Calculated properties

Task: estimate the r2SCAN+rVV10 on rev-vdW-DF2 geometries result for an ordered monolayer of the carboxylic acid C11H5F17O2 (R-COOH → RCOO* + ½ H2, R = 1H,1H,2H,2H-perfluorodecyl) on bare WC(0001), ending in W (3.42 molecules per nm², 1 per cell) (remark: this kind of calculation missed its lab check; such changes were mostly too negative; a carboxylate has bent over, and binds through its carbon too).
Answer: WF shift vs. uncoated substrate 0.23 eV

Task: estimate the HSE06-D3//r2SCAN+rVV10 result for F2 adsorbed on bare AlN(10-10) (coverage 1.08 per nm², reacted: split into 2 × F (on Al), 1 F-F bond opened) (remark: not checked against measurements).
Answer: reactive chemisorption energy, gas-phase reference (negative = exothermic) -6.88 eV

Q: What does r2SCAN-D4/SMD//B3LYP-D4 give for the aqueous cleavage of the Zn-Se bond of Zn(OH)(H2O)2-SeH (a cluster model of ZnSe) by HF (3 further explicit waters, etchant at 1 mol/L, a path on which the metal first binds the new group) (remark: this method missed its lab check; the metal has fewer neighbors than in many solids, so may react far more easily than its film; the metal may hold too few waters; ωB97M-V's barriers on metals are below measured ones)?
A: The Gibbs energy of activation at 25 °C taken as the largest increase from the reactants or any preceding minimum is 59.8 kJ mol⁻¹ and the lg(k/s⁻¹) per bond from Eyring theory at 25 °C and c(etchant) = 1 mol/L is 2.3.

Task: estimate the r²SCAN result for an O atom (bonded to 4 In; 3.98 Å from the defect) at interstitial H (charge +1; as a hydroxyl; nearest metals In at 2.5 Å, In at 2.6 Å, In at 2.6 Å, In at 3.0 Å and In at 3.4 Å) in amorphous In₂O₃ (remark: such values missed their lab check; a learned potential made the glass).
Answer: NQCC C_Q for ¹⁷O 2.69 MHz and EFG asymmetry parameter η 0.78

Task: estimate the transition-state theory on r2SCAN+rVV10 result for the reaction Si-Si + H2 → Si-H + H-Si of one molecule with one Si-Si bond in amorphous SiO_x (x = 1.5) in a supercell of composition Si₄₄O₆₆ (at one 2.41 Å bond picked as typical, with the attacked Si bonded to 4 Si, and the leaving Si to 2 O and 2 Si at angles of 102°, 110° and 118° to the bond) (remark: not checked against measurements; the glass is a bond-switching model; other bonds change too; no tunnelling or back reaction).
Answer: log10 of the pre-exponential factor in s⁻¹ at 25 °C, including the zero-point contribution 9.9, base-10 logarithm of the unimolecular rate constant in s⁻¹ for reaction of the pre-reactive complex at 400 °C -7.8, reaction rate per bond at 400 °C in equilibrium with a gas reservoir at 1 bar (log10 of the value in s⁻¹) -10.1, log10 of the pre-exponential factor in s⁻¹ at 400 °C, including the zero-point contribution 9.6, base-10 logarithm of the unimolecular rate constant in s⁻¹ for reaction of the pre-reactive complex at 900 °C -0.6 and reaction rate per bond at 900 °C in equilibrium with a gas reservoir at 1 bar (log10 of the value in s⁻¹) -3.0

Q: What does r²SCAN give for elemental silver (space group No. 225) (in tension along [100], other stresses relaxed)?
A: The volume strain ε_V in tension at ε = 1% is 0.1 %, the volume strain ε_V in tension at ε = 2.5% is 0.4 %, the volume strain ε_V in tension at ε = 5% is 1.0 %, the volume strain ε_V in tension at ε = 7.5% is 1.9 % and the volume strain ε_V in tension at ε = 10% is 2.8 %.

Task: estimate the GGA-PBEsol result for the band of the antisymmetric Si-H stretch of SiH2 bonded to C and Si (one mode per cell) at the reacting site after the step SiH3CH3(g) → SiH2CH3* + H* (at an adatom and the nearest rest atom (bare Si and bare Si)) on adsorbate-free Si(111)-2×2 surface with adatoms (1.5 nm² cell) (remark: not checked against measurements; the product may have lower forms).
Answer: out-of-plane IR intensity per cell 0.1 km/mol

Task: estimate the r2SCAN on r2SCAN+rVV10 geometries result for an O atom (in C5H7O2; bonded to C, and to Zn of the surface; accepting an H bond from O) of reacted acetylacetone (enol) (split into C5H7O2 (on Zn) and H (on O)) on ZnO(101̄0) (wurtzite), fluorinated, 11.9 F per square nanometre (coverage 0.75 per nm²) (remark: the surface is metastable, as it has a lower form; other products may be lower).
Answer: ground-state Bader charge of O -1.25 e, QTAIM charge of O in the presence of the core hole, including the hole's charge -0.75 e and core-hole-induced increase in the adsorbate's Bader electron count (overestimates CT) 0.22